{"formula": "B2 C1 La1 Pt2", "sg": "I4/mmm", "case": "Ge-on-C substitution, 1 in 5", "xc": "HSE06", "density of states within about 0.4 eV of the Fermi energy [states/eV per atom]": 0.294}
{"formula": "D024 TiPt3", "case": "Fe-on-Ti substitution (site 2 of 2), 1 in 8", "xc": "r2SCAN+rVV10", "density of states within about 0.4 eV of the Fermi energy [states/eV per atom]": 0.502, "spin polarization near EF [%]": -14.98, "total spin magnetic moment of the cell [μ_B]": 5.076, "maximum site-projected spin moment [μ_B]": 3.648}
{"formula": "Ba2 Sb1 Te5", "sg": "I4mm", "xc": "PBEsol", "density of states within about 0.4 eV of the Fermi energy [states/eV per atom]": 0.247}
{"formula": "As1 Sc2 Te1", "sg": "P6_3/mmc", "case": "neutral As self-interstitial, 32-atom cell", "xc": "HSEsol", "remark": "doubtful: the average over energy may be far from the value at the Fermi level itself, and can even change the other way", "density of states within about 0.4 eV of the Fermi energy [states/eV per atom]": 0.386}
{"formula": "Al4 C5 Zr2", "sg": "C2/m", "xc": "TASK", "density of states within about 0.4 eV of the Fermi energy [states/eV per atom]": 0.142}
{"formula": "Ge2 Pd1 Zr2", "sg": "C2/m", "case": "neutral Ge vacancy defect (next to 1 Ge, 3 Pd and 5 Zr), 30-atom cell", "xc": "r²SCAN", "density of states within about 0.4 eV of the Fermi energy [states/eV per atom]": 0.487}
{"formula": "B1 Ni6 Sn2", "sg": "Fm-3m", "case": "neutral antisite B on the Ni sublattice, 36-atom cell", "xc": "PBEsol", "density of states within about 0.4 eV of the Fermi energy [states/eV per atom]": 0.571}
{"formula": "Si1 Zr2", "sg": "I4/mcm", "case": "Sn-on-Zr substitution, 1 in 16", "xc": "r2SCAN+SOC", "density of states within about 0.4 eV of the Fermi energy [states/eV per atom]": 0.525}
{"formula": "Ag1 Si1 Sr1", "sg": "P6_3/mmc", "case": "K-on-Sr substitution, 1 in 8", "xc": "PBEsol", "density of states within about 0.4 eV of the Fermi energy [states/eV per atom]": 0.720}
{"formula": "Fe6 Ga1 Ge1", "sg": "P-6m2", "xc": "MS-B86bl", "density of states within about 0.4 eV of the Fermi energy [states/eV per atom]": 0.616, "spin polarization near EF [%]": -26.29, "maximum site-projected spin moment [μ_B]": 2.372}
{"formula": "Mo4 N5 Ta1", "sg": "Amm2", "case": "neutral N self-interstitial, 50-atom cell", "xc": "PBEsol", "density of states within about 0.4 eV of the Fermi energy [states/eV per atom]": 0.462}
{"formula": "Ag1 Al12 Cu3", "sg": "Fmmm", "xc": "HSE03", "density of states within about 0.4 eV of the Fermi energy [states/eV per atom]": 0.261}
{"formula": "Co1 V3", "sg": "Pm-3n", "case": "Li-on-Co substitution, 1 in 8", "xc": "optB86b-vdW", "density of states within about 0.4 eV of the Fermi energy [states/eV per atom]": 1.107}
{"formula": "F1 Mn1 Se1", "sg": "P3m1", "xc": "TM", "density of states within about 0.4 eV of the Fermi energy [states/eV per atom]": 0.334, "spin polarization near EF [%]": 98.27, "maximum site-projected spin moment [μ_B]": 3.972}
{"formula": "Ga2 La1 Zn5", "sg": "Immm", "case": "Ge-on-Ga substitution, 1 in 8", "xc": "PBEsol", "density of states within about 0.4 eV of the Fermi energy [states/eV per atom]": 0.265}
{"formula": "Fe3 Ge1", "sg": "Pm-3m", "case": "Zr-on-Fe substitution, 8.33% Zr", "xc": "PBEsol", "density of states within about 0.4 eV of the Fermi energy [states/eV per atom]": 0.933, "spin polarization near EF [%]": -37.01, "total spin magnetic moment of the cell [μ_B]": 22.06, "maximum site-projected spin moment [μ_B]": 2.347}
{"formula": "Pt1 Sb1 Te1", "sg": "P2_13", "xc": "rMS-RPBEl", "density of states within about 0.4 eV of the Fermi energy [states/eV per atom]": 0.468}
{"formula": "ordered Hf0.6Zr0.4N", "sg": "Cm", "case": "neutral N vacancy defect (site 3 of 5), 30-atom cell", "xc": "HSE06", "density of states within about 0.4 eV of the Fermi energy [states/eV per atom]": 0.264}
{"formula": "Ir4 Mg3 Zr1", "sg": "P4/mmm", "case": "neutral antisite Zr on the Mg sublattice (site 1 of 3), 32-atom cell", "xc": "PBEsol", "density of states within about 0.4 eV of the Fermi energy [states/eV per atom]": 0.348}
{"formula": "Al3 Cu1 Ge2 In1 Mg2", "sg": "Amm2", "xc": "HSE06", "density of states within about 0.4 eV of the Fermi energy [states/eV per atom]": 0.276, "mixing enthalpy with respect to P-62m Mg3CuAl3Ge2 and P-62m In3CuAl3Ge2 [meV per atom]": 17.41}
{"formula": "Al1 Mg2 Zn3", "sg": "R-3m", "case": "neutral Mg vacancy defect, 24-atom cell", "xc": "r²SCAN", "density of states within about 0.4 eV of the Fermi energy [states/eV per atom]": 0.298}
{"formula": "C5 Mo1 Ti4", "sg": "R-3m", "xc": "r²SCAN", "density of states within about 0.4 eV of the Fermi energy [states/eV per atom]": 0.244}
{"formula": "Mg1 Y1 Zn4", "sg": "P6/mmm", "case": "neutral Y vacancy defect, 36-atom cell", "xc": "r²SCAN", "density of states within about 0.4 eV of the Fermi energy [states/eV per atom]": 0.436}
{"formula": "Ca1 Co1 Si1", "sg": "P4/nmm", "case": "Mn-on-Co substitution, 1 in 8", "xc": "HSE06", "density of states within about 0.4 eV of the Fermi energy [states/eV per atom]": 0.391}
{"formula": "YOs2Si2", "sg": "I4/mmm", "case": "neutral Os interstitial, 25-atom cell", "xc": "r²SCAN", "density of states within about 0.4 eV of the Fermi energy [states/eV per atom]": 0.494}
{"formula": "Cu5 Ni2 Pt1", "sg": "Pbam", "xc": "LDA", "density of states within about 0.4 eV of the Fermi energy [states/eV per atom]": 0.829}
{"formula": "Ta7Mo", "sg": "P2/m", "case": "W substituting for Ta (site 2 of 4), 1 in 28", "xc": "MGGAC", "density of states within about 0.4 eV of the Fermi energy [states/eV per atom]": 1.080}
{"formula": "Ti3Ta4NbC4", "sg": "P3m1", "case": "neutral Ti-on-Ta antisite (site 3 of 4), 48-atom cell", "xc": "PBEsol", "density of states within about 0.4 eV of the Fermi energy [states/eV per atom]": 0.689}
{"formula": "Ba4Mg2RhCu", "sg": "P-6m2", "case": "neutral Mg-on-Cu antisite, 32-atom cell", "xc": "vdW-DF2", "density of states within about 0.4 eV of the Fermi energy [states/eV per atom]": 1.005}
{"formula": "BaInP", "sg": "Pnma", "case": "Sb substituting for P, 1 in 8", "xc": "GAM", "density of states within about 0.4 eV of the Fermi energy [states/eV per atom]": 0.193}
{"formula": "Co1 Fe2 Ge1", "sg": "F-43m", "case": "Cu-on-Co substitution, 25% Cu", "xc": "PBEsol", "density of states within about 0.4 eV of the Fermi energy [states/eV per atom]": 0.649, "spin polarization near EF [%]": -16.17, "total spin magnetic moment of the cell [μ_B]": 19.91, "maximum site-projected spin moment [μ_B]": 2.584}
{"formula": "S7 Sb1 Ta4", "sg": "P-3m1", "case": "far pair", "xc": "HSE06+D3(BJ)", "density of states within about 0.4 eV of the Fermi energy [states/eV per atom]": 0.481}